First-principles data

2H-WS<sub>2</sub>, pair made of a carbon substitutional on sulfur and a molybdenum substitutional on tungsten, 2H polytype, at the measured lattice, charge 0, Cs symmetry by r2SCAN -> mean distance from C to 2 W neighbours (for the defect's C) 2.015 Å, net spin moment 0 μB